First-principles data

| Formula | Symmetry | Functional | Remark | Formation energy [eV/atom] | experiment |
|---|---|---|---|---|---|
| Ca2Al3InO8 (calcium aluminum indium oxide) | Pm, monoclinic | rMS-RPBEl | - | -2.6 | - |
| Pb6S5Te | C2/m, monoclinic | PET-OMAD-S (machine-learned potential) | - | -0.5 | - |
| MgCd3Te4 (magnesium cadmium telluride) | I-42m, tetragonal | AM05 | doubtful: it includes the strain energy of another functional's geometry | -0.5 | - |
| Sc-Au-Sn compound ScAu2Sn | P4/mmm, tetragonal | SCAN | - | -0.6 | - |
| Ni6BSn2 | Fm-3m, cubic | r2SCAN | - | -0.2 | - |
| SnSe | P63mc | optPBE-vdW | - | -0.4 | SnSe (Pnma): formation enthalpy = -86.4 kJ/mol |
| KCaBr3 (potassium calcium bromide) | R-3, rhombohedral | HSE06 | - | -2.2 | - |
| KHIBr | P63mc, hexagonal | r2SCAN | - | -1.1 | - |